{"compound": "pristine p(2×2)-reconstructed Ge(100) with buckled dimers", "system": "surface Ge atom (bonded to 3 Ge, and to Al of the adsorbate; 0.2 Å below the adsorbate-free surface's top heavy atom; one of 2 alike) beside the adsorbed product of the step AlMe3 → AlMe2* + Me*, areal coverage of 0.78 per square nanometer", "method": "r2SCAN on r2SCAN+rVV10 geometries", "remark": "the product may have lower forms", "Bader effective charge of germanium in the ground state [e]": -0.41, "atoms-in-molecules (AIM) charge on Ge with the core vacancy present and its charge counted [e]": -0.64, "peak-to-peak variation of the initial-state germanium 3d5/2 shift among like atoms [eV]": 0.20}